Simulation summary

Task: estimate the r2SCAN meta-GGA result for a (010)-oriented Al2Pt3Pd2 surface in Ibam.
Answer: surface energy 1.76 J/m²

Task: estimate the r2SCAN meta-GGA result for a (10-1)-oriented BeSi30N40 surface in Pm (remark: may be polar).
Answer: surface energy 2.53 J/m²

Task: estimate the r2SCAN+rVV10 result for a (101)-oriented Bi16RuBa40O15 surface in I4mm.
Answer: surface energy 0.59 J/m²

Q: What does r2SCAN meta-GGA give for a (010)-oriented Ga2Ir3Mn surface in Immm?
A: The surface energy is 1.89 J/m².